Simulation summary

K2LiGaAs2 in Cmce | r2SCAN+rVV10 | Eb (hydrogenic donor): 20.2 meV | aB* of a hydrogen-like donor: 31.5 Å | total (electronic + ionic) dielectric constant ε0 for screening of a point charge: 11.3